First-principles data

compound; symmetry; case; method; remark; result; experiment
trigonal HfTi2Se6; P-31m; -; GAM; -; density of states within about 0.2 eV of the Fermi level 0.258 states/eV per atom; -
rhombohedral Ga8PAs4Sb3; R3m; neutral missing Ga atom (site 5 of 8), 48-atom cell, from the pure elements; r2SCAN meta-GGA; -; formation energy 1.6 eV; -
rhombohedral Hf2V3Pt; R-3m; neutral Pt-on-Hf antisite defect, 24-atom cell, from the pure elements; HSE06 hybrid DFT; doubtful: it includes the strain energy of another functional's geometry; formation energy 0.5 eV; -
MoPd7; I4/mmm; -; DFT (PBEsol); -; bulk modulus 218 GPa; -
orthorhombic Cs2AuAs; Cmcm; neutral missing Cs atom, 32-atom cell, from the pure elements; HSE06 hybrid DFT; doubtful: it includes the strain energy of another functional's geometry; formation energy 1.1 eV; -
GaGe2Bi; I-42d; (110) surface, 6.4 Å film; r2SCAN+SOC; doubtful; density of states within about 0.2 eV of the Fermi level 0.393 states/eV per atom; -
monoclinic Ba2As5P; Cm; -; PET-OMat-S (machine-learned potential); -; "shear modulus (Hill average) 18.29 GPa; Young's modulus (Hill average) 46.75 GPa; highest zone-centre vibration of the computed cell 330.0 cm⁻¹; energy of mixing from BaP3 and BaAs3 in the C2/m structure 7.896 meV/atom; Poisson's ratio (Hill average) 0.278; longitudinal speed of sound in a polycrystal 3.464 km/s"; -
tetragonal CrCo4(001) slab; I4/m; 3.4 Å film; HSE06 hybrid DFT; -; theoretical band gap 0.0 eV; -
tetragonal AgCu2Al; P4mm; neutral missing Ag atom, 32-atom cell, from the pure elements; DFT (PBEsol); -; formation energy 1.1 eV; -
orthorhombic BaSn2Te3; Pmc21; -; DFT (PBEsol); -; bulk modulus 32 GPa; -
4H-ZnS; P63mc; Pb atom occupying a Zn lattice site (site 1 of 2), 1 in 16; r2SCAN meta-GGA; -; "theoretical widest gap near the Fermi level 1.522 eV; theoretical gap between filled and empty levels 1.522 eV"; undoped ZnS (4H, P63mc): band gap = 3.85 eV
orthorhombic Hf6CN5; Cmmm; -; DFT (PBEsol); -; bulk modulus 279 GPa; -
rhombohedral CaTiO3(10-11) slab; R-3; 8.7 Å film; r2SCAN+rVV10; -; surface energy 1.2 J/m²; -
rhombohedral Zn2In2O5(11-20) slab; R3m; 5.2 Å film; PBEsol+D3; -; electron affinity 4.5 eV; -
tausonite (SrTiO3); -; Gd atom occupying a Ti lattice site, 25% Gd; TASK; -; "net spin moment of the cell 6 μB; largest spin moment on one atom 6.591 μB"; -
monoclinic Ga2AlB2P5(010) slab; Cm; 3.5 Å film; r2SCAN meta-GGA; -; surface energy 0.7 J/m²; -